Calculated properties

* Ru(0001) (clean surface), reaction [C4H7O]* + HfCp(NMe2)3 → NMe2* + [C4H7O]Hf(C5H5)(NMe2)2* (HfCp(NMe2)3 = (cyclopentadienyl)tris(dimethylamido)hafnium) at a full inhibitor layer of butanal (bound by butanal → C4H7O* + ½ H2; 3.8 per nm²), less one molecule per cell,, 1.57 nm² periodic slab model: r²SCAN+rVV10 (remark: not checked against measurements; from a constrained structure, not a true saddle) transition-state energy (relative to the separated reactants) -0.13 eV, activation barrier (from the adsorbed state) 0.83 eV
* α-quartz silica (#154), Pt interstitial defect, total magnetic moment 1 μB for q = -1 and 0 μB for q = -2, metastable configuration at q = -1: HSE06 (remark: one charge is never the lowest (negative U); such values missed their lab check) emission width at 0 K (electron capture at charge -1) 0.53 eV, emission width at 0 K (hole capture at charge -2) 0.51 eV
* a-HfO<sub>2</sub> with an OH site density of 6.7 sites/nm², reaction Hf(NMe2)4 → HfC8H24N4(H)* (in which the surface's O-H bond parts, with what it took from the surface in brackets; Hf(NMe2)4 = tetrakis(dimethylamido)hafnium) at a full inhibitor layer of (dimethylamino)trimethylsilane (bound by SiMe3(NMe2) + H* → SiC3H9* + C2H7N; 2.5 per nm²), 1.19 nm² periodic slab model: optB88-vdW//r²SCAN+rVV10 (remark: not checked against measurements; one patch of a glass that a learned potential made) transition-state energy (relative to the separated reactants) -0.78 eV, activation barrier (from the adsorbed state) 0.44 eV, shift of the transition-state energy by the inhibitor (inhibited less uninhibited surface, each at its best site) 1.50 eV
* low-density a-InGaZnO<sub>4</sub> (ρ = 5.53 g/cm³), Ga atom (bonded to 4 O; 2.92 Å from the defect) at interstitial H (charge +1; as a hydroxyl; nearest metals Zn at 2.4 Å, In at 2.6 Å, In at 2.7 Å, Ga at 2.9 Å and In at 3.4 Å): r2SCAN (remark: such values missed their lab check; a learned potential made the glass; includes a lasting rearrangement of the glass) quadrupole coupling C_Q of ⁷¹Ga -12.3 MHz, field-gradient asymmetry η 0.81
* AlCl adsorbed on the Mo(111) surface: detailed balance with unit sticking on optB88-vdW//rev-vdW-DF2 (remark: the same calculation in rev-vdW-DF2 missed its lab check on binding energies; some starts fell apart, so it may be short-lived) log10 of the desorption rate constant in s⁻¹ (200 °C) -19.4, log10 of the desorption rate constant in s⁻¹ (300 °C) -13.2, log10 of the desorption rate constant in s⁻¹ (400 °C) -8.9
* the gas-phase dissociative electron attachment e⁻ + Ga(EtCp)Me2 → Ga(EtCp)Me + CH3⁻: PBE0-D3(BJ)//ωB97X-D3(BJ) (remark: not checked against measurements) thermochemical threshold energy at 0 K 3.14 eV
* monolayer MoS2, with one top S in 16 missing, etch step Cl2(g) → Cl (held as an anion, near the surface but with no covalent bond to it) + Cl (on 3 Mo) (Cl2 breaking its Cl-Cl bond), 1.40 nm² cell: HSE06-D3(BJ)//r²SCAN+rVV10 (remark: its k-points omit Γ, so the gap may be too wide) computed gap of the thin slab with its surface states (before the step) 1.68 eV, highest occupied level of the slab (before the step, relative to vacuum) -6.28 eV, lowest unoccupied level of the slab (before the step, relative to vacuum) -4.60 eV, computed gap of the thin slab with its surface states (with the products adsorbed) 1.56 eV
* Zn<sub>3</sub>Lu (#62), relaxed using the r2SCAN functional, b the shortest axis and c the longest: r²SCAN + SOC ballistic conductance per area (across the (001) plane) 0.321 ×10¹⁵ S/m², ballistic conductance per area (across the (100) plane) 0.448 ×10¹⁵ S/m², ballistic conductance per area (across the (010) plane) 0.527 ×10¹⁵ S/m², ballistic conductance per area (across the (110) plane) 0.515 ×10¹⁵ S/m², ballistic conductance per area (across the (101) plane) 0.448 ×10¹⁵ S/m², ballistic conductance per area (across the (011) plane) 0.509 ×10¹⁵ S/m²
* surface reaction MoNF<sub>2</sub>(ads) + H(ads) → MoNF(ads) + HF(ads) on Mo/N-terminated β-Mo<sub>2</sub>N(001): r²SCAN+rVV10//rev-vdW-DF2 (remark: this method puts whole depositions too far uphill) reaction energy (each species adsorbed separately) 1.55 eV
* a-In–Ga–Zn–O with cation ratio In:Ga:Zn = 3:1:2, O atom (bonded to 2 In, 1 Ga and 1 Zn at 1.86 to 2.20 Å), defect-free, melt-quenched sample 2: r2SCAN (remark: such values missed their lab check; a learned potential made the glass) quadrupole coupling C_Q of ¹⁷O -2.32 MHz, field-gradient asymmetry η 0.55
* a-In–Ga–Zn–O with cation ratio In:Ga:Zn = 1:3:6, Zn atom (bonded to 4 O; 3.60 Å from the defect) at an O vacancy (charge 0; the missing O was bonded to 2 Ga and 2 Zn; nearest metals Ga at 1.4 Å, Ga at 1.6 Å, Zn at 2.1 Å, Zn at 2.5 Å and Zn at 3.3 Å): r2SCAN (remark: such values missed their lab check; a learned potential made the glass) quadrupole coupling C_Q of ⁶⁷Zn -14.0 MHz, field-gradient asymmetry η 0.43
* halite-type AlN with gadolinium replacing 25% of the host cations, zero pressure, one Al<sub>36</sub>Gd<sub>12</sub>N<sub>48</sub> SQS: HSE06 on r²SCAN+rVV10 geometries (remark: this method missed its lab check; 4f levels left out) computed band gap (counting any defect levels) 2.85 eV
* a-Al<sub>2</sub>O<sub>3</sub> with an OH site density of 7.2 sites/nm², reaction O-H* + AlMe3 → O-AlMe2* + CH4 (AlMe3 = trimethylaluminium), cell footprint 1.11 nm², gas pressure set to 10 Pa: transition-state theory on optB88-vdW//r²SCAN+rVV10 (remark: r2SCAN+rVV10 missed its lab check on sticking probabilities; a lower path may exist; one patch of a glass that a learned potential made; the slab has a lower form) log10 of the reverse rate constant in s⁻¹ (250 °C) -7.7, log10 of the reaction probability per collision (250 °C) 0.0
* 2H-tungsten diselenide, N incorporated on the Se sublattice: r²SCAN+rVV10 with HSE06 band edges (remark: this method missed its lab check) highest stable charge 0.00 e, lowest stable charge -1 e
* bare MgO(100), C atom (bonded to 3 H and Si; one of 3 alike) of intact adsorbed SiMe3(NMe2), coverage 0.71 per nm²: HSE06 ΔSCF on r²SCAN+rVV10 geometries (remark: not checked against measurements) core-level C 1s binding-energy shift (relative to C bonded to 3 H and Si in gaseous SiMe3(NMe2)) -0.41 eV
* gaseous Ba(OH)2: PBE0-D3(BJ) Ba-O distance (centre to ligand) 2.255 Å, intrinsic atomic orbital charge on the central Ba 1.96 e, Bader charge on the central Ba 1.61 e
* H⁻ production by DEA to gas-phase CH<sub>2</sub>CHO with CHCHO as the neutral fragment, parent molecule: vinoxy radical: r²SCAN-D4//ωB97X-D3(BJ) (remark: not checked against measurements; a species has a lower, rearranged form) thermochemical threshold energy at 0 K 3.86 eV
* H-passivated Si(110) surface with one H bonded to each top-layer Si, gain peak (mostly the symmetric C-H stretch of CH3 bonded to Si) in the infrared difference spectrum (after less before, reacting groups only, field normal to the surface, 20 cm-1 line width) of the step Si-H* + SiMe3(NMe2) → Si-SiMe3* + HNMe2, slab model with a cell area of 1.3 nm²: r²SCAN+rVV10 (remark: not checked against measurements; this method's intensities are noisy on Si and Ge, and weak ones by twofold or more; the product may have lower forms) infrared intensity gained (per cell, as that of one line of the same height) 11 km/mol
* C11b WSi<sub>2</sub> with Al substituted on Si sites at the (114)[1-10] symmetric tilt grain boundary, area per solute atom of 0.82 nm²: r2SCAN (remark: not checked against measurements) Rice-Wang change in the work of separation per solute atom (negative if embrittling) (solute at its most stable site on either fracture surface) 0.15 eV, change in the work of separation per area (solute at its most stable site on either fracture surface) 0.03 J/m², free-surface segregation energy from a substitutional site in bulk WSi2 (negative if bound) (solute at its most stable site on either fracture surface) 0.13 eV
* TiN (100), bare, H2O adsorbed on a full inhibitor layer of acetic acid (bound by AcOH → C2H3O2* + ½ H2; 5.6 per nm²), 1.78 nm² periodic slab model: transition-state theory on rev-vdW-DF2//r²SCAN+rVV10 (remark: r2SCAN+rVV10 missed its lab check on layers' densities and losses) Arrhenius activation energy of molecular desorption (250 °C) 0.52 eV, log10 of the rate constant of molecular desorption in s⁻¹ (150 °C) 9.5, log10 of the rate constant of molecular desorption in s⁻¹ (250 °C) 10.7, log10 of the rate constant of molecular desorption in s⁻¹ (350 °C) 11.5, log10 of the rate constant of molecular desorption in s⁻¹ (450 °C) 12.0
* clean NiAl(110) slab, C atom (bonded to 3 H and C) of intact adsorbed EtOH, at a coverage of 1.08/nm²: RPBE ΔSCF on r²SCAN+rVV10 geometries (remark: not checked against measurements; the hole is probably overscreened in this small cell) core-level C 1s binding-energy shift (relative to C bonded to 3 H and C in gaseous EtOH, after adding the adsorbate-free surface's work function) -0.47 eV
* a-Si<sub>2</sub>N<sub>2</sub>O with NH<sub>2</sub>, OH and NH surface densities of 1.7, 3.4 and 3.4 nm⁻², SiH4 adsorbed, 1.18 nm² periodic slab model: transition-state theory on HSE06-D3(BJ)//r²SCAN+rVV10 (remark: not checked against measurements; one patch of a glass that a learned potential made; the slab has a lower form) Arrhenius activation energy of molecular desorption (250 °C) 0.23 eV, log10 of the rate constant of molecular desorption in s⁻¹ (150 °C) 11.5, log10 of the rate constant of molecular desorption in s⁻¹ (250 °C) 12.1, log10 of the rate constant of molecular desorption in s⁻¹ (350 °C) 12.4, log10 of the rate constant of molecular desorption in s⁻¹ (450 °C) 12.6
* adsorbate-free W(110) surface, ordered monolayer of the carboxylic acid C13H26O2 (R-COOH → RCOO* + ½ H2, R = dodecyl), molecules packed at 3.54 per nm², 1 to a cell: r²SCAN+rVV10 on rev-vdW-DF2 geometries (remark: this kind of calculation missed its lab check; such changes were mostly too negative; a carboxylate has bent over, and binds through its carbon too; a packing with broken molecules is lower, so the layer may not last) change in work function on coating -1.19 eV
* scandium trialuminide (Al<sub>3</sub>Sc) (#221), vacancy-mediated Nb diffusion, replacing aluminum, with an aluminum-site vacancy as its partner: optB86b-vdW on r²SCAN geometries (remark: the same calculation in r2SCAN missed its lab check; sensitive to the numerical settings) activation energy of diffusion at a fixed vacancy concentration 1.18 eV
* beta-silicon nitride, vacancy on N's site, N(6h) site, q = +1, phonon-electron scattering neglected, defect concentration 1×10²⁰ cm⁻³: PBEsol (partly with r²SCAN force constants) + T-matrix and Boltzmann transport (remark: the same calculation in r2SCAN missed its lab check on dopants that give free carriers; the defect's scattering is probably a little low; this method makes the pure crystal's conductivity far too high; a lower structure may have been missed; this charge state may not be the stable one) lattice thermal conductivity at 300 K (perpendicular to c) 54.6 W/(m K), lattice thermal conductivity at 300 K (along c) 100 W/(m K)
* electron-impact cracking of WOCl gas to WO⁺ + Cl + 2e⁻: ωB97M-V//ωB97X-D3(BJ) (remark: not checked against measurements) thermochemical threshold energy at 0 K 12.50 eV
* gas-phase dissociation BMeBr → BMe + Br: CCSD(T)//ωB97X-D3(BJ) (remark: not checked against measurements) bond dissociation energy at 0 K 3.14 eV
* scission of the germanium–oxygen bond in Ge(OH)<sub>3</sub>-OSiH<sub>3</sub> (a molecular model for the oxide of SiGe) by H<sub>3</sub>PO<sub>4</sub> in water, microsolvated by 3 extra waters, 1 mol/L etchant, associative route: ωB97M-V/SMD//B3LYP-D4 (remark: this method missed its lab check) Gibbs energy barrier at 25 °C (largest rise from the reactants or any minimum reached first) 38.9 kJ/mol, log10 of the Eyring rate per bond in s⁻¹ (25 °C, 1 mol/L of etchant) 6.0, log10 of the second-order Eyring rate constant per bond in L mol⁻¹ s⁻¹ (25 °C, dilute limit) 6.0
* am-Ga<sub>2</sub>O<sub>3</sub>, Ga atom (neighbours O at 1.86, 1.90 and 1.92 Å; H at 1.58 Å; nearest metal Ga at 3.02 Å; 1.58 Å from the defect) at an O vacancy holding one H (charge 0; as H on metal; the missing O was bonded to 3 Ga; nearest metals Ga at 1.9 Å, Ga at 2.0 Å, Ga at 2.4 Å, Ga at 3.4 Å and Ga at 3.6 Å): r2SCAN (remark: not checked against measurements; a learned potential made the glass; it may ionize in a larger cell; this method's Ga and In couplings were 30 to 70% too small in two measured radicals; the isotropic part lacks core polarization; this form is never the stable one in HSE06) isotropic ⁶⁹Ga hyperfine coupling 1143 MHz, principal ⁶⁹Ga hyperfine value (smallest in size) 1123 MHz, principal ⁶⁹Ga hyperfine value (middle in size) 1124 MHz, principal ⁶⁹Ga hyperfine value (largest in size) 1181 MHz
* Ti<sub>2</sub>CN (#141), vacancy-mediated Mo diffusion, ordered compound, not a random alloy, X_Ti–V_Ti pair (X = migrating atom): optB86b-vdW on r²SCAN geometries (remark: not checked against measurements) solute-vacancy binding energy (positive if they attract) 0.35 eV
* bcc Mo(211) capped with a thin melt-quenched Si<sub>3</sub>N<sub>4</sub> layer, layer areal density 48 atoms/nm², average of 2 samples, 146 Å² in-plane cell: r2SCAN (remark: not checked against measurements; a learned potential made the layer) fraction of reflected electrons that keep their in-plane wavevector 0.32, fraction of electrons reflected into another band 0.43
* a-Ta<sub>2</sub>O<sub>5</sub> with an OH site density of 4.7 sites/nm², reaction Ru(dmbd)(CO)3 → Ru(dmbd)(CO)2* + CO (Ru(dmbd)(CO)3 = tricarbonyl(2,3-dimethylbutadiene)ruthenium), cell footprint 1.27 nm², gas pressure set to 10 Pa: transition-state theory on r²SCAN+rVV10 (remark: this method missed its lab check on sticking probabilities; one patch of a glass that a learned potential made; other bonds change too; the slab has a lower form) log10 of the net rate per site in s⁻¹, ignoring competing reactions (150 °C) -8.9, log10 of the net rate per site in s⁻¹, ignoring competing reactions (250 °C) -7.4, log10 of the net rate per site in s⁻¹, ignoring competing reactions (350 °C) -6.3, log10 of the net rate per site in s⁻¹, ignoring competing reactions (450 °C) -5.5